With TM, we obtain for MoSeTe [C2/m, #12] (remark: doubtful: it includes the strain energy of another functional's geometry) an energy relative to the P1 structure of -53.69 meV/atom.
With HSE06+D3(BJ), we obtain for SeO₂ [I4₁/amd, #141] (remark: doubtful: it includes the strain energy of another functional's geometry) an energy relative to the P1 structure of 530.8 meV/atom.